r2SCAN+rVV10 predicts that 2H-LiNbSe2 has a modulus of elasticity in shear of 53 GPa and a Young's modulus of 129 GPa.

r²SCAN predicts that Ca3In2N3 (space group I4/mmm) has a modulus of elasticity in shear of 43 GPa and a Young's modulus of 108 GPa.

r2SCAN+rVV10 gives hexagonal LaHI2 (space group P6_3/mmc) a modulus of elasticity in shear of 14 GPa and a Young's modulus of 35 GPa.

r²SCAN predicts that cubic Lu2RuAl (space group Fm-3m) has a modulus of elasticity in shear of 42.9 GPa and a Young's modulus of 113 GPa.

r2SCAN+rVV10 gives cubic Li3IrPd4Cd4In4 (space group P-43m) a modulus of elasticity in shear of 33 GPa and a Young's modulus of 90 GPa.

r²SCAN gives orthorhombic Sc3WRe5 (space group Imma) a modulus of elasticity in shear of 84 GPa and a Young's modulus of 225 GPa.

r²SCAN predicts that Sc6WN8 (space group Fm-3m) has a modulus of elasticity in shear of 150 GPa and a Young's modulus of 359 GPa.

r²SCAN gives monoclinic TiPd4Zn3 (space group P2_1) a modulus of elasticity in shear of 53 GPa and a Young's modulus of 143 GPa.

r²SCAN gives TiSn2O6 (space group Pbcn) a modulus of elasticity in shear of 95 GPa and a Young's modulus of 248 GPa.

r²SCAN gives trigonal NiCu2Al3 (space group P-3m1) a modulus of elasticity in shear of 68 GPa and a Young's modulus of 176 GPa.

r²SCAN gives orthorhombic ZrCuHg (space group Pnma) a modulus of elasticity in shear of 37 GPa and a Young's modulus of 99 GPa.

r²SCAN gives tetragonal Rb2MgZnF6 (space group P4/mmm) a modulus of elasticity in shear of 45 GPa and a Young's modulus of 114 GPa.

r²SCAN gives rhombohedral KTi2W2N5 (space group R-3m) a modulus of elasticity in shear of 149 GPa and a Young's modulus of 370 GPa.

r²SCAN predicts that triclinic Ag3NbO4 (space group P-1) has a modulus of elasticity in shear of 9 GPa and a Young's modulus of 25 GPa.

r²SCAN gives orthorhombic Sc2WO6 (space group Pbcn) a modulus of elasticity in shear of 77 GPa and a Young's modulus of 203 GPa.

r2SCAN+rVV10 gives monoclinic Pb2MgSe3 (space group P2_1/m) a modulus of elasticity in shear of 30 GPa and a Young's modulus of 76 GPa.